Relaxed structures from a DFT study of an O vacancy holding one H in amorphous In-Sc oxide (In:Sc = 5:1)

They can include metastable forms and reference structures, such as a clean host or a free molecule. Learned potentials proposed many of the starting structures, and made any amorphous part.

A periodic cell (In50O90Sc10), relaxed in r2SCAN:
150
Lattice="12.5252 0 0 0 12.5252 0 0 0 12.5252" pbc="T T T"
O 0.799 7.545 0.135
In 1.245 9.651 0.06
O 8.452 11.335 0.145
In 3.656 11.821 0.125
O 8.467 1.676 0.245
Sc 4.256 2.793 0.218
O 3.464 9.64 0.16
O 11.609 9.732 0.165
In 0.715 0.94 0.384
O 5.737 11.908 0.495
O 11.086 0.117 0.602
In 2.353 5.838 0.57
In 7.131 9.703 0.553
O 2.86 1.347 0.706
O 9.275 4.868 0.792
In 7.563 3.592 0.884
O 11.881 2.87 1.075
O 3.543 4.24 1.311
O 6.491 5.667 1.287
O 5.819 2.595 1.403
In 11.372 4.937 1.398
In 8.991 0.211 1.831
In 8.425 6.557 1.752
O 10.82 7.111 1.83
O 8.425 8.605 1.775
In 3.934 8.715 1.904
O 3.484 6.786 2.041
O 0.79 5.635 2.061
O 1.665 9.202 2.193
O 5.815 9.713 2.214
O 3.387 11.552 2.265
Sc 0.197 7.76 2.415
O 0.628 0.365 2.478
In 5.459 11.868 2.639
In 4.757 5.27 2.73
O 8.039 3.09 2.921
O 9.697 11.061 2.896
In 2.581 1.103 3.01
O 7.311 0.272 3.081
O 10.382 1.123 3.147
In 12.098 2.293 3.189
Sc 11.578 11.603 3.162
Sc 9.636 9.145 3.315
O 11.747 9.457 3.365
O 4.553 1.161 3.533
Sc 6.278 2.239 3.472
O 1.505 2.864 3.48
O 11.036 4.316 3.476
O 8.681 6.217 3.799
In 2.414 10.425 3.782
O 5.773 6.966 3.914
In 1.347 4.913 4.002
O 3.869 8.94 4.031
O 5.684 4.045 4.268
O 0.076 6.87 4.304
In 6.027 9.152 4.301
In 9.422 2.749 4.362
O 3.316 5.239 4.527
In 10.601 6.065 4.626
O 8.053 9.672 4.61
O 5.614 11.27 4.721
O 2.617 12.273 4.857
In 7.02 5.589 4.965
O 11.901 11.831 5.108
In 7.608 11.928 5.105
In 4.014 7.144 5.217
O 10.241 8.148 5.232
O 11.324 2.4 5.317
In 12.285 8.689 5.421
O 6.275 1.411 5.46
O 1.414 9.853 5.477
Sc 4.49 0.436 5.656
O 8.852 0.999 5.653
O 8.24 3.915 5.869
O 0.856 4.525 6.024
In 10.783 0.579 6.326
O 3.368 2.069 6.256
In 4.359 3.905 6.252
O 5.596 8.668 6.34
In 1.182 11.78 6.302
O 2.374 7.378 6.42
O 5.213 5.801 6.486
In 8.514 8.783 6.509
O 7.757 6.768 6.645
O 10.724 5.463 6.739
Sc 7.298 2.27 6.931
In 11.844 3.553 6.993
O 7.772 10.808 7.017
O 0.543 0.864 7.411
In 8.775 5.212 7.541
In 1.641 5.726 7.486
O 4.886 12.027 7.482
O 0 8.461 7.578
O 5.594 2.949 7.804
In 5.859 7.18 7.939
In 2.332 8.804 7.94
In 5.85 10.215 7.879
O 10.588 11.706 7.898
O 10.609 2.1 7.957
In 2.248 2.227 8.019
O 1.783 10.767 8.038
O 3.053 4.281 8.123
O 9.888 8.632 8.059
Sc 11.151 6.995 8.306
O 7.862 1.027 8.38
O 7.961 3.747 8.686
O 7.21 8.63 8.692
O 4.403 8.854 8.75
O 0.447 3.079 8.758
In 11.47 9.963 8.821
In 8.62 11.647 8.807
O 0.01 5.727 8.969
O 2.424 6.941 9.063
In 11.941 0.9 9.254
O 9.421 6.266 9.287
In 4.95 0.303 9.415
In 9.15 2.249 9.425
O 2.873 0.907 9.473
O 5.632 5.879 9.577
In 6.106 3.648 9.761
Sc 8.79 8.292 9.832
O 6.758 11.528 9.883
In 3.496 5.359 9.987
In 1.969 11.481 9.97
O 11.527 8.099 10.142
O 9.562 10.19 10.149
O 12.293 11.475 10.081
O 9.928 0.583 10.474
In 12.447 4.091 10.531
In 0.92 7.188 10.51
O 1.873 9.205 10.469
O 4.014 11.243 10.592
O 10.243 3.503 10.715
O 5.893 1.652 10.77
In 4.159 8.928 10.848
O 12.499 1.885 11.138
O 4.488 3.928 11.097
O 1.649 5.144 11.195
Sc 9.316 5.329 11.182
O 7.357 4.579 11.399
O 3.868 6.809 11.62
In 7.139 0.209 11.665
O 8.986 7.34 11.707
O 6.162 8.433 11.733
In 10.534 11.237 11.688
O 11.387 5.599 11.811
In 5.942 6.267 11.791
O 1.57 11.697 12.13
In 10.522 1.97 12.2
In 10.995 7.775 12.274

A periodic cell (HIn50O89Sc10, charge +1), relaxed in r2SCAN:
150
Lattice="12.5252 0 0 0 12.5252 0 0 0 12.5252" pbc="T T T"
In 1.184 9.737 0.016
O 0.839 7.595 0.133
O 11.572 9.752 0.083
In 3.654 11.827 0.102
Sc 4.324 2.804 0.237
O 8.519 11.413 0.214
O 8.462 1.747 0.296
O 3.355 9.641 0.263
In 0.711 0.973 0.363
In 2.33 5.816 0.536
O 5.775 11.875 0.485
O 11.077 0.128 0.57
In 7.199 9.836 0.559
O 2.901 1.378 0.666
O 9.291 4.937 0.839
O 12.001 2.806 1.002
In 7.584 3.629 0.959
O 3.533 4.245 1.331
O 6.395 5.725 1.307
In 11.399 4.761 1.393
O 5.852 2.591 1.469
H 10.982 7.034 1.506
In 8.293 6.665 1.564
In 4.439 8.528 1.621
O 8.583 8.689 1.664
In 9.198 0.101 1.946
O 0.747 5.59 1.993
O 3.361 6.891 2.007
O 1.189 9.651 2.196
O 3.504 11.66 2.224
O 5.979 9.775 2.304
O 0.719 0.151 2.382
Sc 0.352 7.731 2.354
In 5.553 11.957 2.638
O 10.153 1.696 2.836
In 4.574 5.294 2.824
In 2.629 1.101 2.927
O 7.405 0.344 3.102
O 7.821 3.679 3.133
O 11.477 8.893 3.115
Sc 12.059 10.895 3.148
O 10.04 11.056 3.071
Sc 9.519 9.13 3.413
In 12.108 1.669 3.468
O 1.372 2.693 3.508
O 11.001 4.532 3.512
O 4.569 1.24 3.57
Sc 6.26 2.317 3.564
In 2.553 10.444 3.626
O 8.748 6.64 3.65
O 3.85 8.891 3.843
In 1.148 4.748 3.965
O 5.694 6.919 3.968
In 9.469 3.033 4.267
O 0.153 6.804 4.252
O 5.53 4.091 4.441
O 3.106 5.321 4.431
In 5.956 9.186 4.384
In 7.184 5.519 4.621
In 10.601 6.229 4.641
O 7.988 9.69 4.691
O 5.608 11.323 4.724
O 2.697 12.195 4.838
O 11.983 12.371 4.786
O 0.799 10.15 4.856
In 3.808 7.203 5.165
In 7.576 12.005 5.186
O 11.26 2.521 5.33
O 10.346 8.222 5.387
O 6.264 1.446 5.5
O 8.828 1.092 5.612
In 0.032 8.407 5.606
Sc 4.471 0.465 5.691
O 8.259 4.024 5.837
O 0.844 4.535 6.056
In 1.119 11.843 6.145
In 10.732 0.649 6.294
O 3.358 2.084 6.285
In 4.332 3.947 6.316
O 2.069 7.658 6.312
O 5.378 8.722 6.35
O 7.549 6.757 6.52
In 8.502 8.781 6.55
O 10.666 5.538 6.751
O 4.441 6.002 6.777
Sc 7.34 2.348 6.911
In 11.784 3.641 7.035
O 7.72 10.816 7.074
O 0.514 0.834 7.389
In 1.752 5.753 7.411
In 8.678 5.324 7.514
O 4.922 12.069 7.527
O 12.52 8.516 7.714
O 5.652 3.121 7.772
O 1.853 10.805 7.842
O 10.515 11.698 7.795
O 10.559 2.115 7.943
In 5.736 7.189 7.9
In 5.796 10.215 7.871
In 2.183 2.193 8.013
O 9.851 8.594 8.095
In 2.337 8.837 8.104
O 2.965 4.193 8.227
O 7.792 1.089 8.387
Sc 11.146 6.973 8.36
O 7.992 3.805 8.686
O 7.163 8.589 8.684
O 0.373 3.035 8.753
O 4.404 8.873 8.834
In 11.378 9.992 8.795
In 8.581 11.712 8.839
O 0.039 5.707 8.927
O 2.431 6.924 9.016
In 11.903 0.924 9.224
O 9.387 6.273 9.301
In 9.133 2.275 9.433
In 4.981 0.297 9.478
O 2.895 0.906 9.463
O 5.641 5.897 9.578
In 6.144 3.684 9.773
Sc 8.767 8.275 9.827
In 1.956 11.528 9.857
In 3.485 5.333 9.957
O 12.286 11.478 9.988
O 6.795 11.619 10.028
O 9.523 10.193 10.133
O 11.497 8.055 10.182
O 9.861 0.558 10.439
O 1.857 9.213 10.382
In 12.442 4.051 10.535
In 0.905 7.153 10.495
O 3.993 11.21 10.587
O 10.222 3.488 10.739
O 5.809 1.728 10.839
In 4.076 8.954 10.914
O 12.469 1.85 11.09
O 4.614 4.122 11.236
O 1.647 5.129 11.168
Sc 9.324 5.314 11.183
O 7.386 4.573 11.45
O 3.787 6.839 11.582
O 8.935 7.334 11.739
In 10.511 11.269 11.652
In 7.175 0.342 11.759
O 11.397 5.561 11.81
In 5.809 6.126 11.801
O 1.582 11.751 12.026
In 10.509 1.979 12.248
O 5.896 8.411 12.229
In 10.996 7.772 12.275

A periodic cell (HIn50O89Sc10, charge +1), relaxed in HSE06:
150
Lattice="12.5252 0 0 0 12.5252 0 0 0 12.5252" pbc="T T T"
In 1.173 9.746 0.017
O 11.564 9.749 0.038
O 0.839 7.609 0.134
In 3.626 11.841 0.107
O 8.486 11.377 0.234
O 8.458 1.723 0.284
Sc 4.288 2.832 0.261
O 3.345 9.654 0.254
In 0.686 0.983 0.366
O 11.054 0.13 0.545
In 2.326 5.84 0.539
O 5.707 11.978 0.495
In 7.259 9.748 0.588
O 2.866 1.396 0.68
O 9.277 4.945 0.845
O 11.971 2.824 0.94
In 7.581 3.599 0.941
O 3.515 4.273 1.34
O 6.38 5.723 1.315
In 11.398 4.757 1.39
O 5.827 2.622 1.463
H 10.986 7.044 1.495
In 4.437 8.566 1.608
In 8.27 6.585 1.684
O 8.587 8.599 1.716
In 9.201 0.108 1.952
O 0.74 5.603 1.995
O 3.405 6.909 1.964
O 1.178 9.661 2.199
O 3.489 11.661 2.233
Sc 0.329 7.739 2.348
O 5.986 9.79 2.286
O 0.699 0.162 2.39
In 5.543 11.97 2.624
In 4.586 5.322 2.814
In 2.62 1.103 2.92
O 10.183 1.671 2.859
O 7.4 0.332 3.094
O 7.825 3.602 3.097
O 11.473 8.912 3.105
O 10.048 11.061 3.066
Sc 12.067 10.894 3.168
Sc 9.532 9.149 3.43
In 12.115 1.645 3.527
O 1.356 2.695 3.509
O 10.98 4.542 3.5
O 4.555 1.239 3.568
Sc 6.247 2.33 3.556
In 2.551 10.445 3.632
O 8.723 6.549 3.73
O 3.848 8.899 3.843
In 1.171 4.758 3.955
O 5.699 6.936 3.976
In 9.469 3.043 4.24
O 0.138 6.818 4.247
O 5.532 4.106 4.439
O 3.106 5.367 4.39
In 5.947 9.196 4.376
In 7.131 5.541 4.723
In 10.606 6.214 4.663
O 7.978 9.662 4.689
O 5.608 11.326 4.71
O 11.988 12.367 4.829
O 0.802 10.147 4.864
O 2.691 12.189 4.853
In 3.817 7.205 5.176
In 7.554 12.019 5.181
O 11.235 2.518 5.341
O 10.346 8.218 5.369
O 6.257 1.45 5.493
O 8.819 1.078 5.604
In 0.039 8.402 5.605
Sc 4.467 0.472 5.684
O 8.252 4.017 5.837
O 0.834 4.56 6.04
In 1.128 11.836 6.167
In 10.703 0.641 6.303
O 3.377 2.096 6.308
O 2.082 7.634 6.333
O 5.379 8.714 6.341
In 4.363 3.94 6.352
In 8.502 8.776 6.544
O 7.564 6.749 6.566
O 4.532 5.988 6.735
O 10.67 5.522 6.761
Sc 7.343 2.34 6.905
In 11.803 3.627 7.022
O 7.709 10.806 7.057
O 0.558 0.828 7.419
In 1.719 5.741 7.436
In 8.696 5.303 7.527
O 4.938 12.067 7.525
O 12.508 8.521 7.696
O 5.678 3.122 7.783
In 5.783 10.204 7.835
O 1.876 10.784 7.841
O 10.499 11.675 7.772
O 10.605 2.098 7.949
In 5.741 7.191 7.92
In 2.202 2.198 8.031
O 9.851 8.586 8.082
In 2.343 8.823 8.109
O 2.978 4.213 8.222
O 7.846 1.083 8.35
Sc 11.149 6.978 8.371
O 0.399 3.071 8.741
O 8.005 3.792 8.693
O 7.155 8.597 8.679
O 4.406 8.875 8.835
In 11.371 9.994 8.781
In 8.571 11.703 8.817
O 0.042 5.721 8.933
O 2.431 6.917 9.018
In 11.931 0.923 9.227
O 9.394 6.27 9.296
In 9.159 2.266 9.411
In 4.986 0.28 9.48
O 2.909 0.893 9.453
O 5.637 5.892 9.588
In 6.154 3.682 9.785
Sc 8.769 8.278 9.804
In 1.964 11.522 9.849
O 12.305 11.473 9.948
In 3.488 5.338 9.968
O 6.812 11.643 10.029
O 9.527 10.201 10.112
O 11.517 8.052 10.169
O 9.894 0.567 10.43
O 1.867 9.208 10.384
In 12.44 4.057 10.536
In 0.915 7.164 10.498
O 3.984 11.214 10.595
O 10.21 3.497 10.73
O 5.844 1.725 10.788
In 4.071 8.964 10.913
O 12.483 1.858 11.07
O 4.605 4.11 11.235
O 1.641 5.149 11.175
Sc 9.321 5.333 11.196
O 7.379 4.589 11.461
O 3.801 6.846 11.569
In 10.49 11.269 11.642
O 8.952 7.369 11.689
In 7.147 0.325 11.772
O 11.385 5.561 11.813
In 5.805 6.127 11.812
O 1.568 11.759 12.026
In 10.498 1.972 12.211
O 5.898 8.418 12.238
In 10.987 7.772 12.257

A periodic cell (In50O90Sc10), relaxed in HSE06:
150
Lattice="12.5252 0 0 0 12.5252 0 0 0 12.5252" pbc="T T T"
In 1.239 9.65 0.044
O 0.807 7.551 0.11
O 11.607 9.725 0.109
In 3.626 11.832 0.126
O 3.452 9.65 0.153
O 8.408 11.313 0.165
O 8.469 1.66 0.254
Sc 4.228 2.817 0.255
In 0.705 0.929 0.381
O 5.66 12.058 0.514
O 11.078 0.113 0.578
In 2.358 5.861 0.569
In 7.184 9.629 0.579
O 2.829 1.36 0.72
O 9.275 4.867 0.796
In 7.569 3.586 0.89
O 11.859 2.875 1.073
O 3.526 4.266 1.327
O 6.504 5.675 1.298
O 5.808 2.648 1.417
In 11.386 4.942 1.392
In 8.973 0.213 1.841
In 8.433 6.514 1.801
O 10.844 7.096 1.796
O 8.444 8.554 1.814
In 3.933 8.749 1.896
O 3.553 6.813 1.97
O 0.805 5.657 2.067
O 1.652 9.201 2.182
O 5.824 9.739 2.193
O 3.376 11.547 2.271
Sc 0.181 7.768 2.422
O 0.612 0.371 2.474
In 5.446 11.886 2.63
In 4.758 5.293 2.733
O 8.033 3.076 2.932
O 9.689 11.076 2.903
In 2.561 1.1 3.02
O 7.295 0.278 3.084
O 10.382 1.125 3.138
In 12.078 2.31 3.179
Sc 11.561 11.633 3.189
Sc 9.629 9.17 3.341
O 11.721 9.468 3.362
O 4.534 1.169 3.536
Sc 6.259 2.252 3.474
O 1.482 2.857 3.492
O 11.053 4.325 3.467
O 8.69 6.164 3.828
In 2.408 10.423 3.776
O 5.78 6.977 3.937
In 1.352 4.907 3.995
O 3.868 8.944 4.017
O 5.675 4.061 4.272
O 0.053 6.884 4.303
In 6.016 9.161 4.296
In 9.405 2.733 4.371
O 3.307 5.285 4.495
In 10.608 6.052 4.641
O 8.035 9.665 4.619
O 5.608 11.275 4.708
O 2.616 12.269 4.866
In 7.01 5.586 4.981
In 7.585 11.934 5.109
O 11.899 11.869 5.121
In 4.013 7.156 5.225
O 10.225 8.147 5.225
O 11.297 2.407 5.323
In 12.264 8.688 5.42
O 1.365 9.871 5.431
O 6.268 1.414 5.461
O 8.85 0.983 5.639
Sc 4.486 0.44 5.655
O 8.232 3.902 5.883
O 0.845 4.557 6.017
In 10.767 0.58 6.344
O 3.388 2.079 6.28
In 4.379 3.906 6.287
O 5.581 8.659 6.335
In 1.183 11.77 6.306
O 2.39 7.387 6.448
O 5.191 5.811 6.493
In 8.5 8.767 6.509
O 10.715 5.448 6.744
O 7.749 6.75 6.658
Sc 7.296 2.268 6.934
In 11.858 3.55 6.983
O 7.751 10.788 7.011
O 0.571 0.841 7.439
In 8.774 5.201 7.549
In 1.657 5.721 7.487
O 4.922 12.029 7.483
O 12.505 8.486 7.567
O 5.628 2.99 7.801
In 5.833 10.194 7.85
O 10.551 11.675 7.874
O 10.648 2.087 7.967
In 2.258 2.216 8.033
In 5.853 7.17 7.951
In 2.347 8.787 7.978
O 1.888 10.76 8.001
O 3.053 4.275 8.13
O 9.877 8.61 8.051
Sc 11.16 6.994 8.312
O 7.907 1.022 8.35
O 0.462 3.09 8.747
O 7.986 3.739 8.709
O 7.204 8.616 8.686
O 4.42 8.842 8.769
In 11.438 9.962 8.811
In 8.6 11.634 8.79
O 0.023 5.729 8.956
O 2.431 6.921 9.072
In 11.965 0.906 9.268
O 9.433 6.256 9.284
In 4.961 0.276 9.423
In 9.175 2.233 9.412
O 2.894 0.89 9.462
O 5.631 5.863 9.583
In 6.122 3.646 9.776
Sc 8.795 8.28 9.812
In 1.985 11.466 9.942
O 6.777 11.538 9.901
In 3.504 5.342 10.001
O 12.32 11.469 10.022
O 11.542 8.087 10.124
O 9.562 10.189 10.139
O 9.966 0.588 10.474
In 12.454 4.094 10.522
In 0.929 7.184 10.502
O 1.889 9.198 10.452
O 4.014 11.24 10.601
O 5.947 1.645 10.706
O 10.24 3.494 10.718
In 4.168 8.926 10.86
O 12.511 1.895 11.141
O 4.483 3.896 11.1
O 1.65 5.147 11.2
Sc 9.322 5.327 11.188
O 7.354 4.594 11.415
O 3.886 6.802 11.601
In 7.112 0.199 11.684
O 9.005 7.35 11.677
In 10.517 11.237 11.678
O 11.389 5.585 11.805
In 5.945 6.265 11.806
O 6.162 8.422 11.765
O 1.561 11.695 12.112
In 10.521 1.967 12.195
In 11.003 7.765 12.254

A periodic cell (In50O90Sc10), relaxed in r2SCAN:
150
Lattice="12.5252 0 0 0 12.5252 0 0 0 12.5252" pbc="T T T"
In 1.158 9.74 0.049
O 0.82 7.602 0.112
O 11.539 9.754 0.088
In 3.633 11.841 0.106
Sc 4.301 2.819 0.238
O 8.499 11.419 0.207
O 8.441 1.751 0.296
O 3.332 9.653 0.262
In 0.694 0.994 0.372
In 2.322 5.853 0.549
O 5.746 11.916 0.488
O 11.06 0.162 0.56
In 7.207 9.823 0.568
O 2.884 1.389 0.67
O 9.299 4.833 0.773
O 11.992 2.846 1.044
In 7.552 3.655 0.957
O 3.53 4.261 1.329
O 6.486 5.741 1.312
In 11.393 4.843 1.412
O 5.831 2.604 1.47
In 8.508 6.651 1.573
In 4.442 8.56 1.61
O 10.855 7.006 1.687
O 8.531 8.71 1.716
In 9.177 0.103 1.936
O 0.79 5.602 2.02
O 3.446 6.883 1.978
O 1.114 9.663 2.203
O 3.48 11.664 2.226
O 5.965 9.809 2.301
O 0.702 0.198 2.39
Sc 0.152 7.709 2.368
In 5.533 11.967 2.639
In 4.607 5.299 2.809
In 2.617 1.108 2.941
O 10.137 1.674 2.851
O 10.026 11.056 3.039
O 7.391 0.349 3.103
O 7.814 3.653 3.135
Sc 12.047 10.97 3.213
In 12.097 1.747 3.446
O 11.537 9.014 3.436
Sc 9.534 9.121 3.424
O 1.386 2.711 3.535
O 10.997 4.469 3.53
O 4.564 1.247 3.565
Sc 6.261 2.315 3.558
In 2.522 10.437 3.614
O 8.714 6.589 3.692
O 3.847 8.907 3.831
In 1.162 4.768 3.975
O 5.68 6.929 3.994
In 9.451 3.014 4.278
O 0.113 6.769 4.276
O 5.527 4.089 4.441
O 3.126 5.322 4.426
In 5.961 9.186 4.371
In 7.163 5.516 4.633
In 10.577 6.177 4.634
O 7.997 9.694 4.687
O 5.605 11.326 4.727
O 2.704 12.224 4.824
O 11.99 12.397 4.802
O 0.87 10.193 4.93
In 3.789 7.217 5.15
In 7.573 12 5.184
O 11.251 2.513 5.348
O 6.26 1.451 5.497
O 10.273 8.125 5.458
In 12.485 8.454 5.54
O 8.823 1.084 5.616
Sc 4.468 0.475 5.687
O 8.246 4.012 5.845
O 0.874 4.509 6.07
In 1.151 11.885 6.165
In 10.729 0.65 6.306
O 3.358 2.093 6.301
In 4.311 3.968 6.305
O 2.048 7.666 6.291
O 5.392 8.735 6.345
O 7.509 6.735 6.549
In 8.463 8.761 6.559
O 10.66 5.499 6.762
O 4.399 6.021 6.784
Sc 7.325 2.353 6.913
In 11.79 3.638 7.038
O 7.704 10.816 7.074
O 0.517 0.857 7.413
In 1.757 5.774 7.403
In 8.673 5.313 7.517
O 4.911 12.085 7.527
O 12.499 8.557 7.666
O 5.648 3.158 7.758
O 10.495 11.686 7.782
In 5.711 7.198 7.903
In 5.782 10.226 7.869
O 1.877 10.837 7.86
O 10.558 2.111 7.957
In 2.185 2.217 8.032
O 9.828 8.616 8.104
In 2.305 8.853 8.073
O 2.961 4.209 8.244
Sc 11.137 6.998 8.308
O 7.781 1.084 8.376
O 7.988 3.801 8.696
O 7.147 8.595 8.688
O 0.367 3.053 8.771
O 4.383 8.892 8.82
In 11.366 10.002 8.795
In 8.573 11.708 8.839
O 0.038 5.745 8.904
O 2.431 6.95 9.013
In 11.902 0.955 9.251
O 9.388 6.285 9.284
In 9.117 2.262 9.438
In 4.968 0.301 9.482
O 2.884 0.92 9.482
O 5.631 5.919 9.587
In 6.129 3.706 9.771
Sc 8.756 8.277 9.824
In 1.942 11.53 9.873
In 3.483 5.36 9.969
O 12.272 11.499 9.986
O 6.779 11.622 10.023
O 11.499 8.087 10.138
O 9.506 10.198 10.146
O 9.848 0.552 10.432
O 1.843 9.234 10.378
In 12.436 4.085 10.536
In 0.897 7.172 10.482
O 3.981 11.222 10.595
O 10.214 3.482 10.726
O 5.811 1.736 10.82
In 4.053 8.966 10.905
O 12.456 1.886 11.115
O 4.597 4.121 11.231
O 1.647 5.153 11.172
Sc 9.311 5.3 11.16
O 7.362 4.582 11.423
O 3.798 6.855 11.583
O 8.924 7.328 11.734
In 10.5 11.288 11.655
In 7.16 0.347 11.757
O 11.388 5.583 11.751
In 5.831 6.158 11.83
O 1.558 11.759 12.037
In 10.993 7.77 12.225
O 5.882 8.445 12.211
In 10.492 2.04 12.293

A periodic cell (HIn50O89Sc10, charge -1), relaxed in r2SCAN:
150
Lattice="12.5252 0 0 0 12.5252 0 0 0 12.5252" pbc="T T T"
In 1.287 9.625 0.013
O 3.487 9.659 0.137
In 3.62 11.861 0.115
O 11.641 9.678 0.182
O 8.374 11.193 0.221
O 8.431 1.639 0.31
Sc 4.22 2.803 0.286
In 0.677 0.931 0.37
In 2.335 5.902 0.522
O 11.065 0.085 0.611
O 5.571 12.366 0.553
O 2.78 1.374 0.728
In 7.469 9.208 0.734
In 7.585 3.667 0.94
O 9.268 5.06 0.867
O 11.844 2.831 1.059
H 11.306 6.907 1.1
O 3.419 4.246 1.306
In 11.379 4.891 1.318
O 6.449 5.627 1.333
O 5.775 2.775 1.493
In 8.95 0.176 1.865
In 8.333 6.732 1.948
O 3.587 6.802 1.923
In 3.984 8.742 1.875
O 0.729 5.722 2.01
O 1.588 9.125 2.14
O 5.901 9.723 2.173
O 3.369 11.499 2.243
Sc 12.507 7.824 2.42
O 0.612 0.375 2.466
In 5.455 11.844 2.605
In 4.724 5.227 2.703
O 10.366 7.515 2.758
O 8.033 3.046 2.93
O 9.716 11.019 2.865
In 2.556 1.117 3.001
O 7.29 0.257 3.117
O 10.37 1.118 3.164
In 12.064 2.321 3.197
Sc 11.562 11.704 3.192
O 11.075 4.359 3.428
O 4.535 1.142 3.512
Sc 6.252 2.232 3.477
O 1.472 2.884 3.464
O 11.879 9.61 3.56
Sc 9.846 9.198 3.662
In 2.311 10.406 3.707
O 8.541 5.983 3.893
O 5.733 6.971 3.931
In 1.283 4.947 3.951
O 3.837 8.966 3.976
O 5.603 4.001 4.331
O 0.097 6.875 4.29
In 5.995 9.15 4.312
In 9.394 2.799 4.389
O 3.261 5.284 4.443
In 10.529 6.152 4.54
O 8.037 9.561 4.646
O 5.597 11.252 4.711
O 2.585 12.281 4.797
In 6.893 5.56 5.05
In 7.555 11.964 5.144
O 11.906 11.956 5.128
In 3.941 7.164 5.166
O 11.28 2.458 5.33
O 6.243 1.38 5.467
O 10.334 8.18 5.477
In 12.467 8.594 5.508
O 1.482 9.897 5.505
Sc 4.45 0.409 5.625
O 8.835 1.019 5.645
O 8.185 3.877 5.912
O 0.865 4.512 5.993
O 3.336 2.034 6.249
In 4.339 3.861 6.263
O 5.524 8.672 6.339
In 1.188 11.818 6.286
In 10.751 0.628 6.355
O 2.278 7.439 6.36
O 5.093 5.813 6.493
In 8.467 8.755 6.589
O 10.697 5.469 6.703
O 7.692 6.735 6.699
Sc 7.267 2.254 6.938
In 11.83 3.601 6.998
O 7.774 10.816 7.009
O 0.541 0.865 7.444
In 1.685 5.717 7.427
In 8.771 5.188 7.543
O 4.897 12.046 7.467
O 0.049 8.509 7.636
O 5.569 2.929 7.819
In 5.8 7.177 7.945
In 2.38 8.846 7.945
In 5.842 10.233 7.869
O 10.589 11.729 7.922
O 10.598 2.118 7.995
In 2.232 2.207 8.027
O 1.918 10.838 7.991
O 3.047 4.24 8.106
O 9.885 8.648 8.118
Sc 11.146 7.003 8.246
O 7.872 0.982 8.329
O 7.206 8.633 8.626
O 0.44 3.097 8.735
O 7.947 3.726 8.685
O 4.439 8.865 8.757
In 11.47 9.971 8.835
In 8.624 11.625 8.831
O 0.055 5.761 8.876
O 2.554 6.907 8.962
In 11.896 0.853 9.257
O 9.441 6.255 9.278
In 4.987 0.333 9.396
In 9.091 2.201 9.445
O 2.907 0.937 9.5
O 5.649 5.835 9.562
In 6.132 3.634 9.785
Sc 8.755 8.289 9.825
In 2.008 11.493 9.943
O 6.756 11.474 9.864
In 3.531 5.298 9.973
O 11.628 8.09 10.069
O 12.325 11.453 10.074
O 9.577 10.163 10.178
In 1.04 7.181 10.365
O 1.958 9.226 10.358
O 9.861 0.509 10.495
In 12.464 4.062 10.495
O 4.054 11.275 10.595
O 6.064 1.631 10.672
O 10.115 3.442 10.762
In 4.244 8.944 10.853
O 12.445 1.861 11.114
O 4.512 3.875 11.127
O 1.686 5.106 11.128
Sc 9.313 5.337 11.202
O 7.37 4.601 11.437
O 3.883 6.803 11.558
O 9.077 7.402 11.648
In 7.112 0.094 11.703
O 11.407 5.458 11.689
O 6.229 8.377 11.704
In 5.928 6.242 11.832
In 10.479 11.173 11.761
In 11.126 7.733 12.075
O 1.559 11.69 12.109
In 10.462 1.92 12.198
O 0.942 7.535 12.449
